{"compound": "PbAl2ZrO6(11-20) surface", "space_group": "P-3m1, #164", "system": "5.2 Å slab", "method": "HSE06", "surface energy [J/m2]": 0.57}
{"compound": "ScTi4Ir5(1 1 0) surface", "space_group": "P4/mmm, #123", "system": "4.2 Å slab", "method": "PBEsol", "surface energy [J/m2]": 2.25}
{"compound": "SrN(1 1 0) surface", "space_group": "C2/m, #12", "system": "9.0 Å slab", "method": "HSE06", "remark": "doubtful: it includes the strain energy of another functional's geometry", "surface energy [J/m2]": 0.73}
{"compound": "Ti6PtGe2(10-10) surface", "space_group": "P-62m, #189", "system": "18.6 Å slab", "method": "PBEsol", "surface energy [J/m2]": 2.32}
{"compound": "MoNi3(10-10) surface", "space_group": "P63/mmc, #194", "system": "13.0 Å slab", "method": "EAM (force field)", "surface energy [J/m2]": 1.69}
{"compound": "Ta3W(0001) surface", "space_group": "R-3m, #166", "system": "3.8 Å slab", "method": "EAM (force field)", "surface energy [J/m2]": 2.71}
{"compound": "ordered PbS0.75Se0.25(1 0 0) surface", "space_group": "Pmmn, #59", "system": "4.2 Å slab", "method": "PET-OMAD-S (machine-learned potential)", "surface energy [J/m2]": 0.27}
{"compound": "Rb2GeClBr3(1 0 0) surface", "space_group": "Immm, #71", "system": "12.9 Å slab", "method": "r²SCAN", "surface energy [J/m2]": 0.17}
{"compound": "Ga2Si2O7(1 1 0) surface", "space_group": "C2/m, #12", "system": "14.5 Å slab", "method": "MACE-MPA-0 (machine-learned potential)", "surface energy [J/m2]": 0.43}
{"compound": "Ti4VGe3(1 0 1) surface", "space_group": "I4/mcm, #140", "system": "11.1 Å slab", "method": "PBEsol", "surface energy [J/m2]": 2.12}
{"compound": "Ni2AuIn(10-10) surface", "space_group": "P6mm, #183", "system": "10.2 Å slab", "method": "PBEsol", "surface energy [J/m2]": 1.36}
{"compound": "wurtzite AlAs", "space_group": "P63mc", "system": "(11-20) surface, 14.0 Å film", "method": "r²SCAN", "surface energy [J/m2]": 0.79}
{"compound": "Ta9Nb2(1 1 0) surface", "space_group": "C2/m, #12", "system": "8.9 Å slab", "method": "LDA", "remark": "doubtful: it includes the strain energy of another functional's geometry", "surface energy [J/m2]": 2.83}
{"compound": "InGa3N3As(0 1 0) surface", "space_group": "Cm, #8", "system": "7.0 Å slab", "method": "HSE06", "remark": "doubtful: it includes the strain energy of another functional's geometry", "surface energy [J/m2]": 0.42}
{"compound": "WRu3(1 0 0) surface", "space_group": "I4/mmm, #139", "system": "5.7 Å slab", "method": "HSE12", "remark": "doubtful: it includes the strain energy of another functional's geometry", "surface energy [J/m2]": 3.61}
{"compound": "NbPdSi(0 1 0) surface", "space_group": "Pnma, #62", "system": "3.7 Å slab", "method": "r²SCAN", "surface energy [J/m2]": 2.18}